Computed values

compound, symmetry, case, theory, remark, result
Hf3ZrSn2C2, P3m1, -, BLYP, -, calculated band gap 0.00 eV
CsGeP, P3m1, -, GGA-PBEsol, -, elastic constant C33 54.63 GPa; elastic constant C44 23.98 GPa; Poisson's ratio (Hill average) 0.255; longitudinal speed of sound in a polycrystal 3.682 km/s; transverse speed of sound in a polycrystal 2.111 km/s; elastic Debye temperature 229.9 K
NiAlPSe, R3m, -, TPSS, doubtful: it includes the strain energy of another functional's geometry, formation energy -0.30 eV/atom
CaTlSbBr2Cl4, C2, +3% uniaxial strain along [001], r²SCAN, -, "energy relative to the unstrained cell 0.835 meV/atom; uniaxial stress, positive in tension 0.258 GPa"
Y2InAlS6, R3, -, MACE-MPA-0+D3(BJ) (machine-learned potential), -, formation energy -1.51 eV/atom
Be2Si2P3Sb, C2, on the lattice of Be2Si2P3As, HSE, -, calculated smallest direct gap 1.294 eV
KFe2IO6, R3, -, PBEsol+SOC, -, "largest spin moment on one atom 3.637 μB; largest orbital moment on one atom, in size 0.022 μB"
LaPd2Ga3, P6/mmm, -, LAK, -, density of states within about 0.2 eV of the Fermi level 0.387 states/eV per atom